According to DFT (PBE), CaH2 (space group P42/nmc) (at 16 GPa) has an enthalpy relative to the P42/mnm phase of -241.9 meV per atom.